Simulation summary

a 4-layer stack of GaSe in AbbA BccB CbbC BccB stacking, sites lettered from the bottom, anions in capitals by rev-vdW-DF2 (remark: not checked against measurements; sensitive to the choice of valence shells) -> interlayer binding energy per interface 15.53 meV Å⁻²
wurtzite ZnO alloyed with Na and B at 16.7% and 16.7% of the cation sites, respectively, fully relaxed Zn32Na8B8O48 supercell, one special quasi-random structure by r2SCAN+rVV10 -> mass density ρ 4.791 g cm⁻³, effective polar phonon frequency perpendicular to the c axis 371 cm^-1, effective polar-mode frequency along the c-axis 382 cm^-1
reaction Ti(CH3)2Cp2* + H* → Ti(CH3)2(Cp)* + CpH* on Si/Ti-terminated Ti5Si3(0001) by optB88-vdW//rev-vdW-DF2 (remark: this method puts whole depositions too far uphill; the program warned about an electronic state) -> ΔE of reaction with adsorbates at infinite separation -0.80 eV
GeSe2 in non-crystalline form, reaction Se-Se + H2 → Se-H + H-Se of one molecule with one Se-Se bond, on average for 2 bonds taken as representative by r2SCAN+rVV10 (remark: this method missed its lab check on reaction energies; a learned potential made the glass) -> Δ_rE relative to the infinitely separated molecule and glass, negative if exoergic 0.02 eV